diamond cubic elemental silicon (space group Fd-3m), Zn-vacancy complex (V(Si)–Zn(Si)), charge -2, spin 1, about C3v symmetry, nucleus: Si with 4 Si at 2.35 to 2.37 Å, 2.37 Å from the atom with the most spin, mean of 6 alike by HSE06 (remark: rough, as it's sensitive to the k-mesh; the isotropic part lacks core polarization) -> isotropic hyperfine constant a(²⁹Si) -8.16 MHz, anisotropic ²⁹Si hyperfine constant b (A∥ = a + 2b) -2.10 MHz
4H-carborundum, C self-interstitial, 4H polytype, charge +1, spin 1/2, about C1 symmetry, nucleus: Si with 4 C at 1.83 to 1.87 Å, 1.83 Å from the atom with the most spin by PBEsol on HSE06 geometries (remark: the isotropic part lacks core polarization) -> isotropic hyperfine constant a(²⁹Si) -22.4 MHz, anisotropic ²⁹Si hyperfine constant b (A∥ = a + 2b) -2.99 MHz
alpha-quartz SiO2 (space group P3221), C on Si's site next to Sn on Si's site, charge +1, spin 1/2, about C1 symmetry, nucleus: Si with 4 O at 1.60 to 1.67 Å, 1.67 Å from the atom with the most spin by PBEsol on HSE06 geometries (remark: the isotropic part lacks core polarization) -> isotropic hyperfine constant a(²⁹Si) 38.4 MHz, anisotropic ²⁹Si hyperfine constant b (A∥ = a + 2b) -0.90 MHz
β-trisilicon tetranitride, vacancy–Ti defect pair (V(N)–Ti(Si)), charge -3, spin 1, on the N site with 3 Si at a mean 1.74 Å, about Cs symmetry, nucleus: Si with 4 N at 1.66 to 1.76 Å, 3.3 Å from the atom with the most spin by HSE06 (remark: the ground state is unsure; the isotropic part lacks core polarization) -> isotropic hyperfine constant a(²⁹Si) -12.8 MHz, anisotropic ²⁹Si hyperfine constant b (A∥ = a + 2b) -0.89 MHz